Computed values

- initially bare MgO(100), after replacing 2.8 O per nm² by 2 Cl each, 1.41 nm² cell: r2SCAN+rVV10 (remark: a rebuilt layer, which a real surface needn't reach) modification-induced vacuum level shift, measured against the potential deep inside the slab 2.34 eV
- HF-adsorbed α-cristobalite SiO2(101) (4.9 molecules/nm² on a surface already bearing 4.9 F/nm²), 1.63 nm² cell: r2SCAN+rVV10 (remark: a rebuilt layer, which a real surface needn't reach) modification-induced vacuum level shift, measured against the potential deep inside the slab -0.43 eV
- initially clean AlN(10-10) with 4.3 adsorbed HF molecules per nm², 0.93 nm² cell: r2SCAN+rVV10 modification-induced vacuum level shift, measured against the potential deep inside the slab 1.56 eV
- surface obtained from bare monoclinic HfO2(-111) by removing 10.7 O per nm² and filling the vacated sites with S, 1.31 nm² cell: HSE06//r2SCAN+rVV10 (remark: a rebuilt layer, which a real surface needn't reach) modification-induced vacuum level shift, measured against the potential deep inside the slab 1.20 eV
- Si0.5Ge0.5(100)-(2×1), with one H on each dimer atom, after adsorbing 3.3 HCl per nm², 1.23 nm² cell: HSE06//r2SCAN+rVV10 (remark: a rebuilt layer, which a real surface needn't reach; one random arrangement of the alloy; r2SCAN+rVV10 missed its lab check on level shifts) modification-induced vacuum level shift, measured against the potential deep inside the slab 0.50 eV
- initially bare a-Al2O3 with 2.7 HF adsorbed per nm², 1.11 nm² cell: HSE06//r2SCAN+rVV10 (remark: a rebuilt layer, which a real surface needn't reach; one patch of a glass that a learned potential made) modification-induced vacuum level shift, measured against the potential deep inside the slab 0.66 eV
- H-covered Si(100) at 6.8 H atoms/nm², starting from the clean p(2×2) buckled-dimer surface, 1.18 nm² cell: HSE06//r2SCAN+rVV10 (remark: r2SCAN+rVV10 missed its lab check on level shifts) modification-induced vacuum level shift, measured against the potential deep inside the slab -0.39 eV
- reconstructed fluorinated monoclinic ZrO2(-111) surface bearing F, after replacement of 3.0 O atoms per nm² with 2 F each, 1.33 nm² cell: HSE06//r2SCAN+rVV10 (remark: a rebuilt layer, which a real surface needn't reach) modification-induced vacuum level shift, measured against the potential deep inside the slab -0.25 eV